First-principles data

We ran PBEsol+D3(BJ) on In₄P₂AsSb [Cm, monoclinic] (remark: doubtful: the k-points may have missed a band edge, or a crossing of bands) and found that its computed gap between the highest occupied and lowest unoccupied levels is 0.071 eV.